Calculations on a free-standing θ-Al<sub>2</sub>O<sub>3</sub>(-201) slab (C2/m) with 6 cation layers (Miller indices referred to a 11.8 × 2.9 × 5.6 Å cell, 2×1 surface cell, 4 H<sub>2</sub>O adsorbed per 41 Å² cell on each surface) with r2SCAN+rVV10 (remark: not checked against measurements) yield an ECoN in cation layer 1 from the surface (mean of both sides) of 4.9, an ECoN in cation layer 2 from the surface (mean of both sides) of 4.9 and an ECoN in cation layer 3 from the surface (mean of both sides) of 4.9.
Calculations on the reaction Ni(iPr-amd)2* → Ni(CH3CH(CH3)NC(CH2)NCH(CH3)CH3)(iPr-amd)* + H* on Ni/Si-terminated NiSi(111) precovered with 7.8 Ni per nm² (1.54 nm² cell, iPr-amd: N,N'-diisopropylacetamidinate) with optB88-vdW//rev-vdW-DF2 (remark: the same calculation in rev-vdW-DF2 missed its lab check on clean surfaces' barriers; the surface itself rearranges; close to its periodic image, so may depend on the cell's size) yield a forward activation barrier from the adsorbed reactant of 0.79 eV and a transition-state energy relative to the gas-phase reactant of -3.76 eV.
Calculations on the gas-phase oxidative addition of HBr to RhH(CO)<sub>3</sub> to form RhH<sub>2</sub>Br(CO)<sub>3</sub> with transition-state theory with Eckart tunneling on ωB97M-V//ωB97X-D3(BJ) (remark: this method missed its lab check on rates; may be far slower at low pressure) yield a log10 per-collision reaction probability (HPL, 100 °C) of -6.3, a log10 per-collision reaction probability (HPL, 200 °C) of -5.8, a log10 per-collision reaction probability (HPL, 300 °C) of -5.5 and a log10 per-collision reaction probability (HPL, 400 °C) of -5.3.
Calculations on a vacancy–scandium defect pair (v<sub>Al</sub>–Sc<sub>Al</sub>) in w-aluminum nitride (charge -1, spin 1, about Cs symmetry, nucleus: N with 4 Al at 1.88 to 1.90 Å, 2.9 Å from the atom with the most spin, mean of 2 alike) with r2SCAN on HSE06 geometries yield a ¹⁴N quadrupole coupling constant e²qQ/h of -0.03 MHz and a net unpaired spin inside the atomic Voronoi polyhedron of 0.037 electrons.
Calculations on Cd_In at the In core of the 30° Shockley partial dislocation in indium phosphide [F-43m] (Burgers vector 1/6⟨112⟩, line along ⟨110⟩, glide plane (111), core structure: glide set, with its core atoms paired along the line, one defect per 16.7 Å of line) with dielectric-dependent r2SCAN hybrid on r2SCAN geometries (remark: the same calculation in r2SCAN missed its lab check in Si; includes the potential of a charged line, which depends on the cell) yield a binding energy to the dislocation, positive if they attract, Fermi level 65% of the way up the gap, charge +1 at the core and -1 in the bulk of 0.59 eV.
With RPBE, we obtain for niobium nitride [Fm-3m] (pure shear stress on the (001) plane in the [100] direction) (remark: not checked against measurements; in r2SCAN the structure is unstable, or nearly so, even before it's strained; earlier instabilities weren't tested) an engineering shear strain at peak shear stress of 11.3 %.
With r2SCAN, we obtain for an O atom (bonded to 1 In and 2 Ga; 2.98 Å from the defect) at an O vacancy (charge +2; the missing O was bonded to 2 In and 2 Ga; nearest metals Ga at 2.2 Å, In at 2.4 Å, In at 2.5 Å, Ga at 3.0 Å and Ga at 3.3 Å) in amorphous In-Ga-Zn oxide (In:Ga:Zn = 2:3:1) (remark: such values missed their lab check; a learned potential made the glass) an oxygen-17 quadrupolar coupling C_Q of 6.19 MHz and a quadrupolar asymmetry parameter η<sub>Q</sub> of 0.35.
Calculations on a silver substitutional on silicon (Ag<sub>Si</sub>) in silicon carbodiimide nitride [Aea2] with r2SCAN with HSE06 band edges (remark: such peaks were too low in GaN) yield a free-to-bound emission peak (radiative electron capture, initial q = -1) of 2.84 eV.
With rev-vdW-DF2, we obtain for the band of the antisymmetric C-H stretch of CH3 bonded to Al and Ir (the lower in wavenumber of 2 such; one mode per cell) at the reacting site before the step Cl* + AlMe2* → AlMe2Cl (earlier: AlMe2Cl monomer dissociates at its bond to Cl) on clean Ir(111) surface (1.0 nm² per periodic cell) (remark: not checked against measurements) an infrared intensity per cell for polarization perpendicular to the surface of 0.0 km/mol.
With r2SCAN+rVV10, we obtain for a parallel bilayer of CdI2-type ZnBr2 on SnSe2 sliding from AbC AbC to AbC BcA stacking (registry given bottom first, anions in caps, strained to a shared lattice constant a) (remark: not checked against measurements; rough, as the fitted sliding curve is poor; the shear stress is rough) an interlayer shear strength τ<sub>s</sub> out of AbC AbC stacking of 257 MPa.
With r2SCAN+rVV10, we obtain for the band of the symmetric Ru-F stretch of F bonded to three Ru (3 modes per cell) at the reacting site after the step WF4* → WF3* + F* (earlier: WF6 dissociates at its bond to F, then the fragment gives F to the face) on clean Ru(0001) surface (1.0 nm² per periodic cell) (remark: such values missed their lab check in r2SCAN+rVV10; the product may have lower forms) a min. harmonic freq. in the band of 377 1/cm and a highest harmonic frequency in the band of 390 1/cm.
Calculations on a potassium substitutional on magnesium (K<sub>Mg</sub>) in Mg<sub>3</sub>CdTe<sub>4</sub> [P-43m] (ordered alloy) with DD-RSH-CAM (remark: this charge state isn't settled) yield a shortest K–Te bond length, q = -1 of 3.19 Å and an off-center displacement of K (charge state -1) of 0.07 Å.